DFT results

compound & space group & system & functional & remark & result \\
\hline
ordered Ge$_{0.75}$Sn$_{0.25}$ & P3m1, no. 156 & - & r2SCAN meta-GGA & - & V/N 26 Å3/atom \\
VS2 & - & sheet & DFT-LDA & doubtful & heat of formation -1.0 eV per atom \\
PbSiSnGe & Pm, no. 6 & 1:1 superlattice & PET-OMAD-S (machine-learned potential) & - & heat of formation 0.2 eV per atom \\
ordered MoS$_{0.5}$Se$_{0.5}$Te & P3m1 & - & PBE+D3(BJ) & - & heat of formation -0.5 eV per atom \\